Calculated properties

Within EAM (force field), Au6PdAl [I4/mmm] is found to have a bulk modulus B_0 of 154 GPa.
Within PBEsol, W2ScB6 [P6/mmm] is found to have a bulk modulus B_0 of 299 GPa.